Compound, Symmetry, Theory, Result
CaPt2Au4, I4/mmm, "the bands' velocities (r2SCAN, with PBEsol's spin-orbit correction)", intraband plasma energy at the r2SCAN level 4.01 eV
LiOsGe4, I4/mcm, "the bands' velocities (r2SCAN, with PBEsol's spin-orbit correction)", intraband plasma energy at the r2SCAN level 3.61 eV
Hf2TaSi2, P4/mbm, DFT (r2SCAN), "intraband plasma energy at the r2SCAN level 3.74 eV; electrical resistivity of a square nanowire 8 nm wide at 300 K (r2SCAN) 41.3 μΩ·cm; r2SCAN electron-phonon resistivity at 77 K in the Ziman approximation 2.24 μΩ·cm; Drude relaxation time at 300 K (r2SCAN) 22.4 fs; phonon-limited temperature coefficient of resistivity α (r2SCAN, 300 K) 0.377 % per K; ratio of the resistivity along the least conductive direction to that along the most conductive 1.18"
HfPd6Sn, P4/mmm, DFT (r2SCAN), intraband plasma energy at the r2SCAN level 3.22 eV; electrical resistivity of a square nanowire 8 nm wide at 300 K (r2SCAN) 40.6 μΩ·cm; r2SCAN electron-phonon resistivity at 77 K in the Ziman approximation 2.99 μΩ·cm; Drude relaxation time at 300 K (r2SCAN) 29.3 fs; temperature coefficient of resistivity (TCR) due to electron-phonon scattering at 300 K 0.350 % per K; resistivity anisotropy ρ_max/ρ_min (r2SCAN) 1.23
Sc5Ge4, Cmce, DFT (r2SCAN), "intraband plasma energy at the r2SCAN level 2.64 eV; electrical resistivity of a square nanowire 8 nm wide at 300 K (r2SCAN) 55.3 μΩ·cm; r2SCAN electron-phonon resistivity at 77 K in the Ziman approximation 6.96 μΩ·cm; Drude relaxation time at 300 K (r2SCAN) 13.8 fs; phonon-limited temperature coefficient of resistivity α (r2SCAN, 300 K) 0.371 % per K; ratio of the resistivity along the least conductive direction to that along the most conductive 4.62"
ZrTaC2, R-3m, DFT (r2SCAN), "intraband plasma energy at the r2SCAN level 6.23 eV; electrical resistivity of a square nanowire 8 nm wide at 300 K (r2SCAN) 30.5 μΩ·cm; r2SCAN electron-phonon resistivity at 77 K in the Ziman approximation 1.90 μΩ·cm; Drude relaxation time at 300 K (r2SCAN) 7.2 fs; phonon-limited temperature coefficient of resistivity α (r2SCAN, 300 K) 0.448 % per K; resistivity anisotropy ρ_max/ρ_min (r2SCAN) 1.15"
Ni5SnAs2, Immm, "the bands' velocities (r2SCAN, with PBEsol's spin-orbit correction)", intraband plasma energy at the r2SCAN level 4.07 eV
PbTi3N2, P63/mmc, "the bands' velocities (r2SCAN, with PBEsol's spin-orbit correction)", intraband plasma energy at the r2SCAN level 4.49 eV
V2MoRu, Fm-3m, DFT (r2SCAN), intraband plasma energy at the r2SCAN level 4.01 eV; electrical resistivity of a square nanowire 8 nm wide at 300 K (r2SCAN) 34.7 μΩ·cm; r2SCAN electron-phonon resistivity at 77 K in the Ziman approximation 1.45 μΩ·cm; Drude relaxation time at 300 K (r2SCAN) 20.0 fs; temperature coefficient of resistivity (TCR) due to electron-phonon scattering at 300 K 0.393 % per K; resistivity anisotropy ρ_max/ρ_min (r2SCAN) 1.00
Hf4ZnN2, Cmcm, DFT (r2SCAN), "intraband plasma energy at the r2SCAN level 3.61 eV; electrical resistivity of a square nanowire 8 nm wide at 300 K (r2SCAN) 26.5 μΩ·cm; Ziman resistivity ρe-ph at T = 77 K 3.97 μΩ·cm; Drude relaxation time at 300 K (r2SCAN) 13.8 fs; phonon-limited temperature coefficient of resistivity α (r2SCAN, 300 K) 0.389 % per K; resistivity anisotropy ρ_max/ρ_min (r2SCAN) 2.15"
RhPd3Sb8, P2/m, DFT (r2SCAN), "intraband plasma energy at the r2SCAN level 3.66 eV; electrical resistivity of a square nanowire 8 nm wide at 300 K (r2SCAN) 33.8 μΩ·cm; r2SCAN electron-phonon resistivity at 77 K in the Ziman approximation 4.07 μΩ·cm; Drude relaxation time at 300 K (r2SCAN) 16.5 fs; phonon-limited temperature coefficient of resistivity α (r2SCAN, 300 K) 0.352 % per K; resistivity anisotropy ρ_max/ρ_min (r2SCAN) 1.86"
ScNiSn, Pnma, DFT (r2SCAN), "intraband plasma energy at the r2SCAN level 3.62 eV; electrical resistivity of a square nanowire 8 nm wide at 300 K (r2SCAN) 37.5 μΩ·cm; r2SCAN electron-phonon resistivity at 77 K in the Ziman approximation 5.71 μΩ·cm; Drude relaxation time at 300 K (r2SCAN) 11.7 fs; phonon-limited temperature coefficient of resistivity α (r2SCAN, 300 K) 0.355 % per K; resistivity anisotropy ρ_max/ρ_min (r2SCAN) 1.79"